Simulation summary

Compound & System & Functional & Remark & Stable charge across the gap of Si [e] \\
\hline
SiO$_2$ layer on Si(001) & Si dangling bond (backed by three Si, a model of the Pb1 centre) with added Cl near the interface, z = 0.7 Å into Si, with z = 0 at interface 2 & r²SCAN & one site in one model; shallow levels aren't counted; a lower structure may be missing & 0.00 \\